Computed values

Si–O bond cleavage in Si(CH₂Cl)(CH₃)₂-OSiH₃ (silylated oxide or low-k film cluster model) by HF₂⁻ in aqueous solution, plus 3 explicit H2O, etchant conc. 1 M, proceeding associatively | LC-ωPBE-D3(BJ)/SMD//B3LYP-D4 (remark: this method missed its lab check; in ωB97M-V/SMD it lies below a neighboring minimum, so is no barrier from that side) | G(TS2) − G(separated reactants) for Si–O bond breaking with H transfer at 25 °C: 78.6 kJ/mol
the aqueous oxidation of the Ge-Si bond of GeH(OH)2-SiH3 (a cluster model of SiGe) by H2O2, 3 further explicit waters, etchant at 1 mol/L, multistep oxidation | PBE0-D3(BJ)/SMD//B3LYP-D4 (remark: this method missed its lab check; in ωB97M-V/SMD it lies below a neighboring minimum, so is no barrier from that side) | free energy of the second transition state (Ge–Si bond breaking) relative to the isolated reactants at 25 °C: 74.7 kJ/mol
aqueous cleavage of the Si-O bond of Si(OH)-O at a corner of the cube Si8O12, whose other corners bear H (a cluster model of SiO2) by HF with H3O⁺, 1 M pre-complexed etchant, +3 explicit H2O, associative route | ωB97M-V/SMD//B3LYP-D4 (remark: this method missed its lab check; in ωB97M-V/SMD it lies below a neighboring minimum, so is no barrier from that side) | G(TS2) − G(separated reactants) for Si–O bond breaking with H transfer at 25 °C: 62.2 kJ/mol
W-N scission by HF at an oxidized W nitride surface (aqueous, cluster model WO₂(OH)-NHWO₂OH), microsolvated by 3 extra waters, 1 mol/L etchant, metal binds the entering ligand first | LC-ωPBE-D3(BJ)/SMD//B3LYP-D4 (remark: this method missed its lab check; in ωB97M-V/SMD it lies below a neighboring minimum, so is no barrier from that side; includes the metal's uptake of water; the metal may hold too few waters; forms with a further bridge, which can be much lower, were left out) | G(TS2) − G(separated reactants) for W–N bond breaking with H transfer at 25 °C: -35.6 kJ/mol
Si–Ge bond cleavage in SiH₂(OH)-Ge(SiH₃)₃ (a cluster model of SiGe) by F⁻ in aqueous solution, plus 3 explicit H2O, etchant conc. 1 M, proceeding associatively | ωB97M-V/C-PCM//B3LYP-D4 (remark: this method missed its lab check; no saddle was found, so a constrained structure stands in for it; in ωB97M-V/SMD it lies below a neighboring minimum, so is no barrier from that side) | free energy of the second transition state (Si–Ge bond breaking) relative to the isolated reactants at 25 °C: 11.6 kJ/mol
breaking of the Si-N bond of Si(SiH₃)₃-NHSiH₃ by HF in water (silicon-rich nitride cluster model), plus 3 explicit H2O, etchant conc. 1 M, proceeding associatively | r2SCAN-D4/SMD//B3LYP-D4 (remark: this method missed its lab check; no saddle was found, so a constrained structure stands in for it) | free energy of the second transition state (Si–N bond breaking) relative to the isolated reactants at 25 °C: 15.5 kJ/mol
Si-Si scission by OH⁻(aq) (Si model cluster: SiF₃-SiH₂SiH₃), plus 3 explicit H2O, etchant conc. 1 M, proceeding associatively | r2SCAN-D4/SMD//B3LYP-D4 (remark: this method missed its lab check; in ωB97M-V/SMD it lies below a neighboring minimum, so is no barrier from that side) | G(TS2, 2 H transfers) − G(separated reactants) at 25 °C: 1.3 kJ/mol
Si-Si scission by OH⁻(aq) (Si model cluster: Si(SiH₃)F₂-SiH₃), plus 6 explicit H2O, etchant conc. 1 M, proceeding associatively | ωB97M-V/C-PCM//B3LYP-D4 (remark: this method missed its lab check; the vibrations don't confirm a saddle) | G_rel of the second TS (Si–Si bond rupture, 25 °C, zero at the isolated reactants): -15.3 kJ/mol
the aqueous cleavage of the Ge-Ge bond of Ge(OGeH3)2(GeH3)-GeH3 (a cluster model of germanium under its native oxide) by F⁻, 3 further explicit waters, etchant at 1 mol/L, direct path with no adduct | LC-ωPBE-D3(BJ)/SMD//B3LYP-D4 (remark: this method missed its lab check; no saddle was found, so a constrained structure stands in for it; in ωB97M-V/SMD it lies below a neighboring minimum, so is no barrier from that side) | Gibbs energy of the Ge–O bond-forming transition state (TS2) at 25 °C measured from the reactants at infinite separation: 131.4 kJ/mol
reaction of the HF₂⁻ anion with Hf(OH)₃–OHf(OH)₃ (model compound for HfO₂) that cleaves the Hf–O linkage in water, no extra explicit H2O, [etchant] = 1 M, pathway where the new group coordinates to the metal first | ωB97M-V/C-PCM//B3LYP-D4 (remark: this method missed its lab check; includes the metal's uptake of water; the metal may hold too few waters; with so few waters the separated reactants lie too high, so the etchant seems too reactive; forms with a further bridge, which can be much lower, were left out) | Gibbs energy of the Hf–F bond-forming transition state (TS2) at 25 °C measured from the reactants at infinite separation: -67.5 kJ/mol | Gibbs free energy change at 25 °C from the separated reactants to the second intermediate, with the bond intact and a new non-water ligand on the metal center: -159.3 kJ/mol | Gibbs free energy of TS3 (H transfer) relative to the separated reactants at 25 °C: -101.2 kJ/mol
W–O bond cleavage in WO₂(OH)-OWO₂OH (a cluster model of WO₃) by HF in aqueous solution, +1 explicit H₂O, etchant 1 mol/L, metal coordinates the incoming group first | LC-ωPBE-D3(BJ)/SMD//B3LYP-D4 (remark: this method missed its lab check; the vibrations don't confirm a saddle; includes the metal's uptake of water; the metal may hold too few waters; forms with a further bridge, which can be much lower, were left out) | free energy of the second transition state (W–O bond breaking) relative to the isolated reactants at 25 °C: 15.6 kJ/mol
Ge–O bond cleavage in GeH(SiH₃)₂-OH (a cluster model of SiGe) by HF in aqueous solution, plus 3 explicit H2O, etchant conc. 1 M, proceeding associatively | LC-ωPBE-D3(BJ)/SMD//B3LYP-D4 (remark: this method missed its lab check; no saddle was found, so a constrained structure stands in for it) | free energy of the second transition state (Ge–O bond breaking) relative to the isolated reactants at 25 °C: 20.4 kJ/mol
reaction of the SiGe model cluster SiH(OH)₂-GeH₃ with OH⁻ and N(CH₃)₄⁺ in water that breaks the Si–Ge bond, 1 M pre-complexed etchant, +3 explicit H2O, associative route | LC-ωPBE-D3(BJ)/SMD//B3LYP-D4 (remark: this method missed its lab check; in ωB97M-V/SMD it lies below a neighboring minimum, so is no barrier from that side) | free energy of the second transition state (Si–Ge bond breaking) relative to the isolated reactants at 25 °C: 11.6 kJ/mol
aqueous-phase reaction ScCl₂(H₂O)-NHSc(OH)₂(H₂O) + H₂O₂ breaking the Sc-N bond but not the O-O bond of H₂O₂ (cluster model of ScN), microsolvated by 3 extra waters, 1 mol/L etchant, metal binds the entering ligand first | ωB97M-V/C-PCM//B3LYP-D4 (remark: this method missed its lab check; in ωB97M-V/SMD it lies below a neighboring minimum, so is no barrier from that side; includes the metal's uptake of water; the metal may hold too few waters; forms with a further bridge, which can be much lower, were left out) | G(TS2) − G(separated reactants) for H transfer at 25 °C: -140.9 kJ/mol
Si cluster model Si(OH)₃-Si(SiH₃)₃ undergoing Si-Si oxidation by aqueous peroxyacetic acid, 3 additional explicit water molecules, 1 M etchant, stepwise oxidation | r2SCAN-D4/SMD//B3LYP-D4 (remark: this method missed its lab check; in ωB97M-V/SMD it lies below a neighboring minimum, so is no barrier from that side) | G(TS2) − G(separated reactants) for H transfer at 25 °C: 36.8 kJ/mol
Si-Cl bond cleavage in Si(SiH₃)₃-Cl (cluster model of halogen-etched Si) by aqueous HF₂⁻, no further explicit solvent waters, etchant at 1 M, associative pathway | LC-ωPBE-D3(BJ)/SMD//B3LYP-D4 (remark: this method missed its lab check; no saddle was found, so a constrained structure stands in for it; with so few waters the separated reactants lie too high, so the etchant seems too reactive) | free energy of the second transition state (Si–Cl bond breaking) relative to the isolated reactants at 25 °C: -4.3 kJ/mol